compound  symmetry  system  theory  ΔE_f [eV atom⁻¹]
tetragonal La2NbO5  P4mm  -  r²SCAN  -3.3
orthorhombic Sr2LaGaS5  Pnma  -  r²SCAN  -2.0
Ti3WN6  P-1  -  r²SCAN  -1.2
orthorhombic AgAuSe  Cmme  -  r²SCAN  -0.1
orthorhombic NaCaBiSnTe4  Pmmm  -  r²SCAN+rVV10  -0.8
triclinic CoPt2IrTe6  P-1  -  r²SCAN+rVV10  -0.2
monoclinic InHf3N5  C2/m  -  r²SCAN  -1.4
trigonal Mg2SnPBr3  P-3m1  -  r²SCAN+rVV10  -1.1
monoclinic BiAsS3  P21  -  r²SCAN+rVV10  -0.3
orthorhombic Mn5Al2Si3  Pmmm  -  r²SCAN  -0.3
monoclinic AuSbF2  C2  -  r²SCAN+rVV10  -1.6
tetragonal Zn3Be3Se4S2  I-42d  -  r²SCAN  -0.9
orthorhombic BaCuO2 (barium cuprate)  Cmcm  -  r²SCAN+U  -1.9
hexagonal WNi3P4  P-6m2  -  r²SCAN+rVV10  -0.4
tetragonal ZnAl14P16  I-42m  -  r²SCAN  -0.5
Na3LiFe4O12  R3  -  r²SCAN  -1.5
orthorhombic Sr2Mg3S5  Pmn21  -  r²SCAN  -1.9
LiMn2Hg  Fm-3m  -  r²SCAN  0.0
tetragonal CsTlO2  I-42d  -  r²SCAN  -1.1
YZrAsS5  P-1  -  r²SCAN+rVV10  -1.4
monoclinic MgFe7V4O16  P2/m  -  r²SCAN  -2.1
monoclinic SrLa2MnO6  P21  -  r²SCAN+U  -3.1
triclinic Ba2ScCrN4  P-1  -  r²SCAN  -1.2
tetragonal CaNb6Ga  P4/nmm  -  r²SCAN  -0.1
orthorhombic Sr9La6Al6Re4O35  Immm  -  r²SCAN  -3.1
hexagonal Y10NiAl3  P63/mmc  -  r²SCAN  -0.3
monoclinic La2MgPtSe5  P21  -  r²SCAN+rVV10  -1.7
monoclinic CrNiSi2  P21  -  r²SCAN  -0.3
In3Nb3W3N8  P3  no spin  r²SCAN  -0.7
tetragonal Mn2NF  I41/amd  -  r²SCAN  -1.3
monoclinic HgZn2O3  P21  -  r²SCAN+rVV10  -1.2
orthorhombic V5As2Se4  Pnnm  -  r²SCAN+rVV10  -0.9